## interstitial H in amorphous In-Sn-Zn oxide (In:Sn:Zn = 1:1:1), 150-atom sample no. 2
r2SCAN + transition-state theory results
remark: a learned potential made the glass; the activation energy is too high, to judge by measurements on In-Ga-Zn oxides
activation energy of the defect's diffusivity (charge +1, 100 to 400 °C): 1.30 eV
log10 of the diffusivity's Arrhenius prefactor in cm²/s (charge +1, 100 to 400 °C): -2.6